Simulation summary

We ran r2SCAN+D4 on monoclinic VS<sub>3</sub> [P2<sub>1</sub>/m, no. 11] and found that its G is 24 GPa and its Young's modulus is 59 GPa.
We ran HSE06 on triclinic Er<sub>2</sub>(SeO<sub>3</sub>)<sub>3</sub> [P-1, no. 2] (remark: 4f levels left out) and found that its computed band gap is 5.3 eV.
We ran r2SCAN on the (01-12) surface of rhombohedral Gd<sub>15</sub>Cu<sub>16</sub>ScO<sub>48</sub> [R3, no. 146] (remark: perhaps lowered by a distortion) and found that its E<sub>surf</sub> is 1.4 J m⁻².
We ran a search for surface states (r2SCAN) on Ba2Bi2O5 [P21/c] and found that its computed extension of empty surface states into the gap from the conduction band edge is 0.00 eV, its computed intrusion of filled surface bands into the bulk gap is 0.00 eV and its computed combined extension of occupied and unoccupied surface states into the gap is 0.00 eV.
We ran r2SCAN+rVV10 on LiMgAs [F-43m] and found that its E<sub>b</sub> (hydrogenic donor) is 37.8 meV, its donor Bohr radius is 17.0 Å and its static permittivity ε<sub>s</sub> in the screened Coulomb potential of a point charge is 11.1.
We ran RPBE on the (10-11) surface of rhombohedral Er<sub>2</sub>Cu<sub>11</sub>Ga<sub>6</sub> [R-3m, no. 166] and found that its non-dissociative H<sub>2</sub> adsorption energy with the RPBE functional is -0.08 eV.
We ran the study of adsorption in HSE06 (starting from r2SCAN's structures) on the (010) surface of orthorhombic V<sub>3</sub>C [Cmcm, no. 63] and found that its ΔE_O* (HSE06) is -3.154 eV.
We ran r2SCAN on tetragonal Mn<sub>13</sub>Si<sub>3</sub> [P4mm, no. 99] and found that its crystallographic density D<sub>x</sub> is 6.61 g cm⁻³, its energy above the convex hull of competing phases is 60 meV atom⁻¹, its cohesive energy of the solid is 3.65 eV/atom and its DOS(E<sub>F</sub>) is 0.61 per eV per atom.
We ran r2SCAN on L21 Pd<sub>2</sub>TiIn and found that its G is 32 GPa and its Young's modulus is 90 GPa.
We ran r2SCAN on marcasite-type RuP2 [Pnnm] and found that its G is 152 GPa and its Young's modulus is 365 GPa.
When NbGe32Si31 [P-43m] is calculated with r2SCAN (remark: the magnetic order is undecided), the net magnetic moment μ is 0.0 μB per atom.
We ran r2SCAN on orthorhombic Na<sub>2</sub>PdO<sub>2</sub> [Immm, no. 71] and found that its G is 28 GPa and its Young's modulus is 75 GPa.